At the r²SCAN with HSE06 band edges level, Sn on Ba's site in Ba4Sn3O10 in I4/mmm (site 4e at 0 0 0.3) (remark: further charges may be stable) shows a (2+/0) defect level above the top of the valence band of 2.05 eV and a (2+/0) defect level below the bottom of the conduction band of 1.08 eV.

At the r²SCAN level, the (10-10) surface of ScMn6Ge6 in P6/mmm (ending in ScMn2Ge2 over 2 Ge) shows an E$_{vac}$ − E$_{F}$ of 4.2 eV.